rhombohedral B1 Be2 F2 K1 O3 (R32, rhombohedral) (at 15 GPa) was studied in DFT (PBEsol), where its hole effective mass m_h* harmonically averaged over directions equals 2.494 m₀.